Computed values

At the RPBE + dilute-defect thermodynamics with r²SCAN vibrations level, interstitial Si (Si_{i}) in palladium silicide [No. 189] (two Si atoms sharing one Si site, pair axis roughly ∥ ⟨001⟩) (remark: not checked against measurements; the vibrations may not be converged with the k-points; the crystal distorts easily, so it may depend on the cell; may be far off, as the crystal is nearly unstable; may depend on the cell's size) shows a log10 ceq (per lattice site) at 400 °C, stoichiometric composition of -8.6, a log10 of the equilibrium defect concentration per lattice site at 400 °C with 0.2 at.% excess Pd of -13.8 and a log10 of the equilibrium defect concentration per lattice site at 400 °C with 0.2 at.% excess Si of -2.5. According to TASK on r²SCAN+rVV10 geometries, a Pca2_1 ZrO2(111) ferroelectric capacitor with Pt(111) electrodes under short-circuit boundary conditions (thickness 6 cation planes, fcc-Pt strained in plane to the ferroelectric, atomically sharp interfaces, monodomain, polarization with respect to the cubic fluorite phase) (remark: the same calculation in r2SCAN+rVV10 missed its lab check; includes any change in the interface's bonding) has a Φn(P away from electrode) − Φn(P toward electrode) of 0.10 eV. At the DFT (r2SCAN) level, a junction of two fcc Ir(111) electrodes with 12.1 Si atoms per nm² between them (listed from the bottom up, close-packed rows parallel, the two leads twinned) (remark: this method missed its lab check; an idealized interface) shows a W_sep at the weakest cut of 3.71 J/m2. At the optB86b-vdW level, a 3-layer stack of BN in Ab Bc Ca stacking (sites lettered from the bottom, anions in capitals) (remark: not checked against measurements) shows a valence band edge referenced to the upper vacuum level of -5.722 eV and a conduction-band minimum (CBM) measured from the upper-surface vacuum level of -1.507 eV. At the PBEsol on r²SCAN+rVV10 geometries level, Hf-substituted Ruddlesden-Popper Sr2TiO4 (2 Hf on Ti sites per 4 f.u.) (lowest arrangement found, stress-free, space group P21/c, the ideal Ruddlesden-Popper cell's axes a ≤ b) (remark: not checked against measurements) shows a mean Born effective charge Z*aa of Ti of 6.28 e, an avg. Ti Born effective charge (BEC, bb component) of 6.28 e, a site-averaged BEC of Ti along c of 5.36 e, a mean Born effective charge Z*aa of O of -2.75 e, an avg. O Born effective charge (BEC, bb component) of -2.75 e and a site-averaged BEC of O along c of -2.64 e. At the LC-ωPBE-D3(BJ)/SMD//B3LYP-D4 level, the aqueous cleavage of the Si-Si bond of Si(AsH2)(SiH3)(OH)-SiH3 (a cluster model of silicon with arsenic) by HF2⁻ (3 extra explicit H2O, [etchant] = 1 M, associative pathway) (remark: this method missed its lab check; the change with temperature is unreliable) shows a log10 of the reaction rate per bond in 1/s from the Eyring equation at 80 °C with 1 M etchant of -2.5. According to r²SCAN+rVV10, an N atom (in C6H16MoN3; bonded to C and Mo) of the adsorbed product of the step O-Mo(NtBu)2(NMe2)* → O-Mo(NtBu)(NMe2)(NH)* + Me2C=CH2 (earlier: Mo(NtBu)2(NMe2)2 binds at O-H and loses NMe2 as HNMe2) on α-cristobalite SiO2(101) with 4.9 Q³ silanols/nm² (θ = 0.61 nm⁻²) (remark: the product may have lower forms) has a d(N–C) of 1.44 Å, a d(N–Mo) of 1.73 Å and a perpendicular height above the outermost heavy atom of the adsorbate-free substrate of 2.2 Å. According to r²SCAN + spin-orbit coupling, ThSi2-type yttrium disilicide (r2SCAN lattice parameters and atomic positions) has a Sharvin conductance per unit area through the (001) plane of 0.651 ×10¹⁵ S/m², a Sharvin conductance per unit area through the (100) plane of 0.542 ×10¹⁵ S/m², a Sharvin conductance per unit area through the (110) plane of 0.571 ×10¹⁵ S/m², a Sharvin conductance per unit area through the (101) plane of 0.556 ×10¹⁵ S/m² and a Sharvin conductance per unit area through the (111) plane of 0.579 ×10¹⁵ S/m².